First-principles data

Crystal; Symmetry; Theory; Formation energy [eV per atom]
ordered K₀.₅Na₀.₅C; P2₁3, No. 198; r2SCAN; 0.20
AgTaS₂; P6₃mc, No. 186; r2SCAN; -0.86
Cs3InSn4; Cmcm; r2SCAN; -0.31
ScWB₄; Immm, No. 71; PBE; -0.66
CoSbO₄; P2/c, No. 13; r2SCAN+U; -1.42
layered perovskite K₂MgF₄; -; r2SCAN; -3.40
MnSiTe₂; Pmn2₁, No. 31; r2SCAN+rVV10; -0.14
BaCoF₆; R-3m, No. 166; r2SCAN; -2.87
C15 EuPt₂; -; PBE; -0.98
K₂CoH₅; Fmm2, No. 42; r2SCAN; -0.05
ordered Hg₀.₅Cd₀.₅Te; R32, No. 155; r2SCAN+rVV10; -0.18
EuPd2AuSb; P4/nmm; r2SCAN; -0.68
Bi₂PtO₂Br₄; Pnnm, No. 58; r2SCAN+rVV10; -0.92
ordered Rb₀.₅Na₀.₅TaO₃; R3m, No. 160; r2SCAN; -2.84
TaAl₂; P6₃/mmc, No. 194; r2SCAN; -0.26
Ba4FeO5; Cmcm; r2SCAN+U; -2.58